r2SCAN run on cubic CaPb3 (Pm-3m, no. 221), r²SCAN geometry (remark: the lattice has imaginary phonons at 295 K in one or more functionals) finished: ρλ at constant λ = 23.2 ×10⁻¹⁶ Ω m²
PBEsol on r²SCAN geometries run on orthorhombic Hf0.5Zr0.5O2 sandwiched between W(001) electrodes, model's 2 O atoms bonded to three Hf and one W in the orthorhombic Hf0.5Zr0.5O2 in a stack (remark: atoms' shifts narrowly missed their lab check; one small model of the interface; the shift's zero is unsure by a few tenths of an eV) finished: mean initial-state O 1s binding-energy shift (relative to the mean line 3 to 5.5 Å from the metal in the orthorhombic Hf0.5Zr0.5O2) = 0.48 eV, lowest initial-state O 1s binding-energy shift (relative to the mean line 3 to 5.5 Å from the metal in the orthorhombic Hf0.5Zr0.5O2) = 0.48 eV, highest initial-state O 1s binding-energy shift (relative to the mean line 3 to 5.5 Å from the metal in the orthorhombic Hf0.5Zr0.5O2) = 0.48 eV
HSE06 ΔSCF on r²SCAN+rVV10 geometries run on bare anatase-phase TiO2 (101) substrate, surface O atom (bonded to 3 Ti, and to Hf of the adsorbate; 0.5 Å below the adsorbate-free surface's top heavy atom) beside the adsorbed product of the step Hf(NMe2)4 → Hf(NMe2)3* + NMe2*, adsorbate coverage of 0.86 per nm² (remark: its lab check passed, but had no case like this; the product may have lower forms) finished: O 1s XPS binding energy referred to the vacuum level of the surface before adsorption and calibrated to a single measured peak = 536.13 eV, ΔEB(O 1s) relative to the substrate line = 0.48 eV
LAK on r²SCAN geometries run on amorphous In-Ga-Zn oxide (In:Ga:Zn = 2:1:1), Ga atom (bonded to 5 O; 3.69 Å from the defect) at an O vacancy (charge +2; the missing O was bonded to 1 In, 1 Ga and 2 Zn; nearest metals Zn at 1.9 Å, Ga at 2.0 Å, In at 2.0 Å, Zn at 2.7 Å and Zn at 3.7 Å) (remark: such values missed their lab check; a learned potential made the glass; includes a lasting rearrangement of the glass) finished: ⁷¹Ga QCC (C_Q) = -18.3 MHz
harmonic transition-state theory on RPBE//rev-vdW-DF2 run on I* + H2O* → OH* + HI* on Si-terminated tetragonal WSi2(112) finished: log10(k_rev/s⁻¹) at 300 °C, per site at unit coverages = 12.0
transition-state theory on r²SCAN+rVV10 run on clean, unfunctionalized surface of amorphous HfO2, MoOCl4 adsorbed, 1.19 nm² surface unit cell, gas-phase pressure of 10 Pa (remark: one patch of a glass that a learned potential made; the adsorbed molecule has a nearly broken bond) finished: common logarithm of the fraction of sites occupied by the intact molecule at equilibrium at 250 °C, disregarding reactions = 0.0
optB88-vdW//rev-vdW-DF2 run on Mo(cyclo[CCHCHCHCHCH]) adsorbed on Si-terminated tetragonal MoSi2(112) precovered with 9.7 Si per nm², 1.24 nm² cell (remark: the same calculation in rev-vdW-DF2 missed its lab check on clean surfaces; the surface itself rearranges; the layer rearranges into a lower form than its reference; it binds differently on the clean surface) finished: adsorption energy relative to that on the clean surface (positive = destabilized) = 0.59 eV
r2SCAN run on aluminum nitride, defect pair of gallium replacing aluminum and oxygen replacing nitrogen, charge state -1 finished: average Bader charge of 2 N atoms 3.4 Å from the defect center = -2.41 e, Bader charge on a single N atom at 3.5 Å from the defect centre = -2.40 e, Bader charge on a single N atom at 3.6 Å from the defect centre = -2.40 e, average Bader charge of 3 Al atoms 4.0 Å from the defect center = 2.41 e, average Bader charge of 2 Al atoms 4.1 Å from the defect center = 2.41 e, Bader charge on a single Al atom at 5.1 Å from the defect centre = 2.41 e
ωB97M-V/SMD//B3LYP-D4 run on aqueous cleavage of the Si-O bond of Si(OH)2-O in the ring Si(OH)2O(SiH2O)4 (a cluster model of SiO2) by HF with H3O⁺, 3 additional explicit water molecules, 1 M preassociated etchant, associative pathway (remark: this method missed its lab check) finished: reactant complex (RC) electronic energy relative to infinitely separated reactants = -46.1 kJ mol⁻¹, electronic energy of the first transition structure (Si–F formation accompanied by H transfer) measured from the reactants at infinite separation = -19.6 kJ mol⁻¹, electronic energy of intermediate 1 (adduct) referenced to the infinitely separated reactants = -39.0 kJ mol⁻¹, electronic energy of TS2 (H transfer) relative to the separated reactants = -26.2 kJ mol⁻¹, electronic energy of the adduct intermediate IM2 with respect to the separated reactants = -58.8 kJ mol⁻¹, ΔE_elec of the third TS (2 H transfers) relative to the isolated reactants = -28.6 kJ mol⁻¹
RPBE run on S at the fcc Cu Σ13(431)[-111] STGB, areal solute density 1.02 atoms/nm² (remark: the same calculation in r2SCAN missed its lab check) finished: impurity segregation energy at its preferred segregation site, relative to its preferred site in bulk copper (negative if bound) = -0.93 eV
r²SCAN ΔSCF run on amorphous InGaZnO4 of low density (4.75 g/cm³), O atom (neighbours Zn at 1.86 Å (which has 4 O), In at 2.11 Å (5 O), In at 2.17 Å (3 O); 2.92 Å from the defect) at an O vacancy holding one H (charge -1; as H on metal; the missing O was bonded to 2 In, 1 Ga and 1 Zn; nearest metals Zn at 2.1 Å, Ga at 2.2 Å, In at 2.6 Å, Ga at 3.2 Å and In at 3.2 Å) (remark: not checked against measurements; a learned potential made the glass; it may ionize in a larger cell; metals trap two of the electrons, and in HSE06 such forms are almost never as stable as charge +1; includes a lasting rearrangement of the glass; without the cell's charged background, about 0.2 eV higher per unit of positive charge) finished: O 1s core-level binding energy shift relative to the O average in the defect-free film = -1.39 eV
rev-vdW-DF2//r²SCAN+rVV10 run on bare W(110), reaction EtOH → OEt* + H* (by O-H scission; EtOH = ethanol), 1.13 nm² cell (remark: not checked against measurements) finished: adsorbed-product state energy with respect to the isolated reactants = -2.43 eV
PBE0-D3(BJ)//ωB97X-D3(BJ) run on gaseous Mg(NMe2)(OH), name: (dimethylamido)(hydroxo)magnesium (remark: not checked against measurements) finished: IE_v = 7.44 eV, electron affinity E(optimized neutral) − E(optimized anion) = 0.53 eV, VDE (anion) = 1.13 eV
ωB97M-V/SMD//B3LYP-D4 with 12 explicit outer waters run on reaction [WO2(C2H3O2)(OH)2(H2O)]⁻(aq) ⇌ [WO2(C2H3O2)(OH)3]²⁻(aq) + H⁺(aq), ligand, in any protonation state: acetate (remark: this method missed its lab check; the method's mean absolute error on like measurements is 1.6 log units) finished: acid ionization constant (pK_a) at 25 °C = 8.4, standard reaction free energy ΔG° at 25 °C = 48.2 kJ mol⁻¹
transition-state theory with Eckart tunneling on r²SCAN-D4//ωB97X-D3(BJ) run on gas-phase conversion of Al(C2H5)3 to Al(C2H5)2(CH3O) via protonolysis by CH3OH with release of C2H6 (remark: the same calculation in ωB97M-V missed its lab check on rates; overstated, as the saddle lies below the reactants) finished: common logarithm of the high-pressure limiting rate coefficient in cm³ molecule⁻¹ s⁻¹ at 100 °C = -9.8, common logarithm of the high-pressure limiting rate coefficient in cm³ molecule⁻¹ s⁻¹ at 200 °C = -10.6, common logarithm of the high-pressure limiting rate coefficient in cm³ molecule⁻¹ s⁻¹ at 300 °C = -11.2, common logarithm of the high-pressure limiting rate coefficient in cm³ molecule⁻¹ s⁻¹ at 400 °C = -11.6
HSE06 run on free-standing 2H-WS2 monolayer with an adsorbed Ag atom (remark: such values missed their lab check) finished: E(0/+1) - E_VBM = 1.19 eV, donor ionization energy (0/+1) = 1.17 eV, position of the +1/0 defect transition level relative to E_vac = -4.92 eV, acceptor ionization energy (−1/0) = 2.63 eV, E_CBM - E(−1/0) = -0.27 eV, position of the 0/-1 defect transition level relative to E_vac = -3.48 eV
r2SCAN run on amorphous TiN (remark: not checked against measurements; a learned potential made the glass) finished: density = 4.77 g/cm³, rough bulk modulus = 200 GPa
HSE06 on r²SCAN geometries run on amorphous oxide of In and Zn in the atomic ratio 1:2, O atom (bonded to 1 In and 3 Zn; 3.62 Å from the defect) at interstitial H (charge +1; as a hydroxyl; nearest metals Zn at 2.5 Å, In at 2.5 Å, In at 2.7 Å, In at 2.7 Å and In at 2.8 Å) (remark: such values missed their lab check; a learned potential made the glass) finished: ¹⁷O QCC (C_Q) = -4.61 MHz
r²SCAN+rVV10 run on H-terminated Si(110), reaction SiHCl3(g) + H* → SiHCl2* + HCl(g) (exchange with a surface group; the two bonds swap partners) at a surface Si atom, 1.25 nm² surface cell finished: Si-Si bond length of the newly formed bond in the product = 2.36 Å
r²SCAN-D4/SMD//B3LYP-D4 with no outer waters run on aqueous ligand substitution [Zr(OH)4(H2O)2] + C3H4O4 → [Zr(C3H2O4)(OH)2(H2O)3] + H2O, ligand, in any protonation state: malonate (remark: not checked against measurements, and ωB97M-V/SMD's mean absolute error on binding constants is 8.1 log units) finished: decimal logarithm of the equilibrium constant K at 25 °C = 9.2
r2SCAN run on cubic molybdenum (Im-3m, no. 229), relaxed (112)[-1-11] shear, constant hydrostatic P = 4 GPa, stress and strain measured from the pressurized state finished: lowest vibrational frequency of a small supercell strained 17.5% in shear (rigid translations removed, imaginary shown as negative) = 2.51 THz
rev-vdW-DF2//r²SCAN+rVV10 run on non-crystalline Al2O3 with 7.2 surface OH groups per square nanometer, reaction O-H* + MoO2Br2 → O-MoOBr2(OH)*, 1.11 nm² supercell (remark: r2SCAN+rVV10 missed its lab check on barriers; one patch of a glass that a learned potential made; the slab has a lower form) finished: ΔETS (vs. separated reactants) = -0.54 eV
LC-ωPBE-D3(BJ)/SMD//B3LYP-D4 with no outer waters run on aqueous-phase ligand substitution step [Zn(H2O)6]²⁺ + NH3 ⇄ [Zn(NH3)(H2O)5]²⁺ + H2O (remark: the same calculation in ωB97M-V/SMD missed its lab check; the method's mean absolute error on like measurements is 8.8 log units) finished: common logarithm of the equilibrium binding constant at 25 °C = 6.2
PBEsol ΔSCF on r²SCAN+rVV10 geometries run on α-cristobalite SiO2(101) with 4.9 single silanols per nm², C atom (in C6H20Hf2N3O3; bonded to 3 H and N; one of 6 alike) of the adsorbed product of the step Hf-O-H* + Hf(NMe2)4 → Hf-O-Hf(NMe2)3* + HNMe2 (earlier: HfCl4 binds at O-H and loses Cl as HCl, then H2O replaces the grafted group's Cl with OH, releasing HCl (three times)), coverage 0.61 per nm² (remark: its lab check passed, but had no case like this; the product may have lower forms) finished: C 1s XPS binding energy referred to the vacuum level of the surface before adsorption and calibrated to a single measured peak = 290.69 eV
PBEsol run on polar orthorhombic (Pca21) Hf0.5Zr0.5O2 with Co on 6.25% of the cation sites and compensating vacancies on 3.12% of the O sites, stress-free, one quasi-random Hf15Zr15Co2O62 cell, uniform polarization reversal with oxygen crossing the cation planes, through Pbcm (remark: not checked against measurements) finished: transition-state energy for polarization switching, relative to the initial polar state = 155.6 meV per formula unit, end-point energy difference of the switching path (final minus initial) at fixed dopant arrangement = 19.7 meV per formula unit
transition-state theory on rev-vdW-DF2//r²SCAN+rVV10 run on amorphous Si3N4 surface with 4.3 NH2 nm⁻² and 4.3 NH nm⁻², reaction [CH3O3S]* + Hf(NMe2)4 → NMe2* + [CH3O3S]Hf(NMe2)3 (Hf(NMe2)4 = tetrakis(dimethylamido)hafnium) at a full inhibitor layer of methanesulfonic acid (bound by MeSO3H + NH2* → CH3SO3* + NH3; 3.4 per nm²), 1.16 nm² surface unit cell, gas-phase pressure of 10 Pa (remark: not checked against measurements; a higher saddle may lie on the way; an unconfirmed saddle; its edge-sharing tetrahedra may be unusually reactive; one patch of a glass that a learned potential made; the slab has a lower form; with estimated vibrations) finished: log10 of the surface reaction rate constant relative to the adsorbed state, k in s⁻¹, T = 250 °C = -22.8
r2SCAN run on cubic platinum dialuminide (Fm-3m, no. 225), F at a vacancy trap on the Pt sublattice, F in 2-fold Al coordination (remark: not checked against measurements; a lower, broken-up form of the interstitial isn't counted) finished: vacancy trapping energy of interstitial fluorine neglecting zero-point energy (positive when trapping is favorable) = 2.40 eV, vacancy trapping energy of interstitial fluorine with zero-point correction (positive when trapping is favorable) = 2.41 eV
ωB97M-V//ωB97X-D3(BJ) run on gas-phase WOBr4 fragmenting into WOBr3 and atomic bromine (remark: not checked against measurements) finished: D_0 = 1.86 eV
a mean-field microkinetic model on rev-vdW-DF2 (worse than guessing on published processes) run on thermal atomic layer deposition of CoSi from Co(CH2CHCH2)(CO)3 followed by Si3H8 on the mixed Co/Si-terminated CoSi(100) surface, doses: 10 Pa for 2 s then 100 Pa for 10 s, with 5 s purges (remark: this model missed its lab check; growth from the precursor alone may be false; the model has no sink for the precursor's carbon, so any that stays limits growth; unlimited, CVD-like growth from an endless supply of gas, off the film's composition, with solid C favoured) finished: net number of Co atoms deposited per unit area per cycle at 300 °C = 2.7 atoms/nm², net number of Si atoms deposited per unit area per cycle at 300 °C = 5.5 atoms/nm², net number of Co atoms deposited per unit area per cycle at 400 °C = 5.2 atoms/nm², net number of Si atoms deposited per unit area per cycle at 400 °C = 10 atoms/nm²
scalar-relativistic r²SCAN run on an isolated pair of neutral O and Ca atoms, lowest electronic state found, head-on collision, by centre-of-mass energy (remark: not checked against measurements) finished: distance of closest approach at 1000 eV = 0.3544 Å, distance of closest approach at 3000 eV = 0.2174 Å
HSE06 ΔSCF on r²SCAN geometries run on amorphous phase of In-Ga-Zn-O with 4:2:3 cation stoichiometry, O atom (neighbours Ga at 1.96 Å (which has 5 O), Ga at 2.10 Å (5 O), In at 2.22 Å (6 O)), quenched, defect-free, sample ID 1 (remark: not checked against measurements; a learned potential made the glass) finished: O 1s core-level binding energy shift relative to the O average in the defect-free film = -0.38 eV
HSE06 on r²SCAN geometries run on amorphous phase of In-Ga-Zn-O with 2:2:1 cation stoichiometry, Ga atom (bonded to 4 O at 1.79 to 1.94 Å), quenched, defect-free, sample ID 1 (remark: such values missed their lab check; a learned potential made the glass) finished: ⁷¹Ga QCC (C_Q) = 22.2 MHz